r2SCAN run on Zr3N4 in Pnma finished: density = 6.29 g/cm³, energy above competing phases = -27 meV/atom, cohesive energy = 6.97 eV/atom; vs expt.: Zr3N4 (cubic (c-Zr3N4), I-43d): density 7.15 g/cm³
HSE06 run on YHg8Cd7O16 in No. 12 finished: density = 8.44 g/cm³, energy above competing phases = 29 meV/atom
r2SCAN run on Ca3Pd2Zn9 in Immm finished: bulk modulus = 71 GPa
r2SCAN run on CaZn4O5 in No. 156 finished: magnetic moment = 0.00 μB per atom
a search for surface states (r2SCAN) run on scheelite LuVO4 finished: theoretical reach of empty surface states into the gap = 0.01 eV, theoretical reach of filled surface states into the gap = 0.00 eV, theoretical part of the gap that surface states fill = 0.01 eV
r2SCAN run on Zr2C in No. 164, (01-13) surface plane finished: surface energy = 1.82 J/m²
the study of adsorption in BEEF-vdW (on RPBE's structures) run on Pd5Se8 in F-43m, (111) surface finished: spread of the adsorption energy of O over BEEF-vdW's ensemble = 0.08 eV, spread of the adsorption energy of CO over BEEF-vdW's ensemble = 0.11 eV, spread of the adsorption energy of O less that of CO over BEEF-vdW's ensemble = 0.08 eV
r2SCAN run on Sr12Ga14O33 in No. 82, (100) surface plane finished: adsorption energy of whole CH4 in r2SCAN = -0.24 eV
r2SCAN run on Ni13Ga9 in No. 12 finished: magnetic moment = 0.00 μB per atom
r2SCAN run on ordered In0.5Al0.5N in No. 4 finished: magnetic moment = 0.00 μB per atom
learned potential, on a structure that it relaxed and DFT didn't run on Zr4CN3 in R-3m, (0001) surface finished: adsorption energy of CO by a learned potential, on a structure that it relaxed and DFT didn't = -2.07 eV
r2SCANh run on Cs2K2TeO5 in No. 136 finished: theoretical least direct gap = 3.83 eV, density = 4.55 g/cm³, energy above competing phases = -41 meV/atom
r2SCAN run on Pr2Rh3Si in No. 166 finished: adsorption energy of H by r2SCAN = -0.96 eV, adsorption energy of S by r2SCAN = -3.178 eV, adsorption energy of H less that of S by r2SCAN = 2.22 eV
r2SCAN run on Sc2Rh3Au3 in No. 99 finished: bulk modulus = 166 GPa
HSE06 run on MgSnAsP in No. 24 finished: theoretical least direct gap = 1.67 eV, theoretical band gap with spin-orbit coupling = 1.61 eV
r2SCAN run on Zr3Mn2Ga6 in No. 59 finished: density = 7.13 g/cm³, energy above competing phases = -2 meV/atom, cohesive energy = 4.23 eV/atom, states at Fermi level = 0.57 per eV per atom